Within r2SCAN meta-GGA, tetragonal TaLiF6 (No. 84) is found to have a ρ of 3.95 g/cc, an energy above the convex hull of competing phases of 53 meV atom⁻¹ and a cohesive energy per atom of 5.29 eV per atom.
rhombohedral MgPbF6 (No. 148) was studied in r2SCAN meta-GGA, where its ρ equals 5.22 g/cc, its energy above the convex hull of competing phases equals -34 meV atom⁻¹ and its cohesive energy per atom equals 3.98 eV per atom.
Within r2SCAN meta-GGA, orthorhombic Bi3RbO4F2 (No. 38) is found to have a ρ of 7.28 g/cc, an energy above the convex hull of competing phases of 110 meV atom⁻¹ and a cohesive energy per atom of 3.76 eV per atom.
Within PBE+U, monoclinic LiCoS2O8 (No. 12) is found to have a ρ of 2.97 g/cc.
Within DFT (PBEsol), tetragonal Ru2CrO6 (No. 136) is found to have a ρ of 6.49 g/cc and a DOS(EF) of 0.51 per eV per atom.
MgVO4H2 (P21/c) was studied in r2SCAN+D3, where its ρ equals 3.77 g/cc and its energy above the convex hull of competing phases equals 53 meV atom⁻¹.
Within r2SCAN meta-GGA, PtTiF6 (R-3) is found to have a ρ of 5.42 g/cc, an energy above the convex hull of competing phases of 98 meV atom⁻¹ and a cohesive energy per atom of 4.57 eV per atom.
Within DFT (PBE), cubic NiRb2F6 (No. 225) is found to have a ρ of 3.52 g/cc, an energy above the convex hull of competing phases of -120 meV atom⁻¹ and a cohesive energy per atom of 3.70 eV per atom.
Within r2SCAN meta-GGA, triclinic KHP2O6 (No. 1) is found to have a ρ of 2.37 g/cc and a cohesive energy per atom of 4.88 eV per atom.
Within r2SCAN meta-GGA, orthorhombic ZnCdNCl (No. 25) is found to have a ρ of 5.05 g/cc and a cohesive energy per atom of 2.55 eV per atom.
Within r2SCAN+rVV10, rhombohedral In2CdTe4 (No. 166) is found to have a ρ of 5.80 g/cc and a cohesive energy per atom of 2.79 eV per atom. In experiments on In2CdTe4 (defect chalcopyrite, I-4), the density is 5.9 g/cm³.
tetragonal Ni2La3O6 (No. 139) was studied in DFT (PBE), where its ρ equals 6.78 g/cc, its energy above the convex hull of competing phases equals 66 meV atom⁻¹, its cohesive energy per atom equals 6.22 eV per atom and its DOS(EF) equals 0.33 per eV per atom.
KLi2DyI6 (R3) was studied in r2SCAN+rVV10, where its ρ equals 4.37 g/cc.
Within r2SCAN meta-GGA, tetragonal Re2SnBa3O9 (No. 123) is found to have a ρ of 8.58 g/cc and a cohesive energy per atom of 5.68 eV per atom.
hexagonal NiMn3YB (No. 191) was studied in r2SCAN meta-GGA, where its ρ equals 6.20 g/cc, its cohesive energy per atom equals 4.34 eV per atom and its DOS(EF) equals 0.576 per eV per atom.
Within r2SCAN meta-GGA, YCoB4 (Cmmm) is found to have a ρ of 5.58 g/cc and an energy above the convex hull of competing phases of -9 meV atom⁻¹.